## ZnInGaO4 (R3m), Au on In's site, ordered model, neutral, 1e20 defects/cm³, averaged over directions
r²SCAN + T-matrix and Boltzmann transport results
remark: this method missed its lab check; the real, disordered material conducts heat much less well
lattice thermal conductivity at 300 K (with only the defect's mass change): 21.6 W/(m K)
lattice thermal conductivity at 300 K (with only the defect's force-constant change): 21.7 W/(m K)

## monoclinic hafnia (P2<sub>1</sub>/c), Mg incorporated on the Hf sublattice (Mg<sub>Hf</sub>), defect charge +1, spin moment 1 μ<sub>B</sub>, n<sub>def</sub> = 1×10²⁰ cm⁻³, scattering by free carriers excluded, direction-averaged
PBEsol (partly with r²SCAN force constants) + T-matrix and Boltzmann transport results
remark: the same calculation in r2SCAN missed its lab check on dopants that give free carriers; the defect's scattering is probably a little low; leaves out scattering by the defect's spin or reorientation; the host's anharmonic force constants fit less well than usual; rough, as a distortion around the defect is nearly unstable
lattice thermal conductivity at 300 K (free paths limited by boundaries to 20 nm): 4.11 W/(m K)
lattice thermal conductivity at 300 K (free paths limited by boundaries to 100 nm): 5.52 W/(m K)
lattice thermal conductivity at 300 K (free paths limited by boundaries to 1000 nm): 7.08 W/(m K)

## 4H-silicon carbide, Sc incorporated on the C sublattice (Sc<sub>C</sub>), 4H host, Sc at a hexagonal C site (off-site relaxed, interstitial + vacancy-like), charge +3, 2 unpaired electrons, without free-carrier scattering, 1e20 defects per cm³
PBEsol (partly with r²SCAN force constants) + T-matrix and Boltzmann transport results
remark: the same calculation in r2SCAN missed its lab check on dopants that give free carriers; the defect's scattering is probably a little low; leaves out scattering by the defect's spin or reorientation; from a small supercell, whose images affect the defect strongly
lattice thermal conductivity at 300 K (perpendicular to c): 134 W/(m K)
lattice thermal conductivity at 300 K (along c): 122 W/(m K)